Calculated properties

Task: estimate the HSEsol result for a neutral P-on-As antisite defect ($\mathrm{P_{As}}$) (next to 4 In) in In$_3$Ga$_3$P$_4$As$_2$ (No. 25) (24-atom simulation cell).
Answer: calculated widest gap near the Fermi level 1.246 eV and calculated gap between filled and empty levels 1.246 eV

Q: What does DFT-HSE06 give for Sr at the K position (site 2 of 2) in rhombohedral Cl6K2NaSb (R3) (1 in every 8 substituted) (remark: doubtful: a missing or small moment may come from starting with too little spin, or none)?
A: The calculated widest gap near the Fermi level is 4.008 eV and the calculated gap between filled and empty levels is 0.000 eV.